First-principles data

HSE06 gives Ca$_{4}$SiIBr$_{3}$ (space group P-43m) (remark: doubtful: it includes the strain energy of another functional's geometry) a Ca$_{4}$SiBr$_{4}$–Ca$_{4}$SiI$_{4}$ mixing energy (P-43m endmembers as reference) of 34.38 meV/atom.